r²SCAN with HSE06 band edges run on ZrN–AlGaN2(000-1) interface (remark: this method failed its lab check) finished: electron barrier = 2.32 eV, hole barrier = 1.86 eV
r²SCAN with hybrid band edges run on Si with an amorphous TiZrO4 overlayer (remark: a learned potential made the glass; this method failed its lab check) finished: electron barrier = 0.353 eV, hole barrier = 3.566 eV
r2SCAN run on Ga–InAlP2(001) interface finished: interface energy = 0.43 J/m²
r²SCAN+rVV10 with HSE06 band edges run on cubic GaN(110) grown on rhombohedral GaBO3(10-11) finished: valence offset (film less substrate) = 1.92 eV, conduction offset (film less substrate) = -1.38 eV
r²SCAN+rVV10 run on Bi(0001)/ZnO(11−20) finished: spacing = 2.39 Å
r²SCAN+rVV10 with HSE06 band edges run on P42/mnm SnO2(100) on P4/mmm K2PtCl4(111) finished: valence offset (film less substrate) = -2.14 eV, conduction offset (film less substrate) = -2.35 eV
r²SCAN+rVV10 run on Rh(100)/1L WSe2 junction finished: unrelaxed work of separation = 1.320 J/m², spacing = 2.353 Å, work function of the contact = 5.197 eV, change of vacuum level on adding the sheet = -0.802 eV
r²SCAN with HSE06 band edges run on YGa2–SiGe(001) interface (remark: this method failed its lab check) finished: electron barrier = 0.42 eV, hole barrier = 0.62 eV
r2SCAN run on NbRh–AlGaN2(000-1) interface finished: interface energy = 0.59 J/m²
r²SCAN+rVV10 with HSE06 band edges run on I-42d AgInSe2(103) on I-42d CuAlTe2(103), fit 2 (remark: not checked against measurements) finished: valence offset (film less substrate) = -0.45 eV, conduction offset (film less substrate) = -1.68 eV
HSE06 with spin–orbit coupling run on GaAs0.5625P0.3125Sb0.125/Zn0.1875Cd0.3125Mg0.5S interface, strained to Ge (110) finished: hole barrier from the first layer into the second = 2.125 eV, theoretical first layer's gap = 1.349 eV, theoretical second layer's gap = 3.364 eV
r2SCAN run on Ti3AlC2–InAs(001) interface finished: interface energy = -0.99 J/m²